First-principles data

rhombohedral Hf3Zr2C2N3 (R3m) was studied in SOGGA (remark: doubtful: it includes the strain energy of another functional's geometry), where its E_form equals -1.6 eV atom⁻¹.

A (100) film of Co3Pt2Ni4 (about 11 Å thick (on the ordered crystal's own axes)) was studied in DFT (PBEsol), where its a-axis lattice constant equals 3.582 angstrom, its unit-cell edge length b equals 7.647 angstrom, its avg. NN distance r_NN equals 2.440 angstrom and its thickness between the outermost atoms equals 10.08 angstrom.

The (110) facet of tetragonal Sc3NiZn2 (P4/mmm) (9.1 Å film) was studied in HSE06 hybrid DFT (remark: doubtful: it includes the strain energy of another functional's geometry), where its γ_surf equals 1.4 J/m^2.

Within HSE06 hybrid DFT, the (110) facet of tetragonal Co4ZnGa3 (P4/mmm) (8.0 Å film) (remark: doubtful) is found to have a work function Φ of 4.4 eV.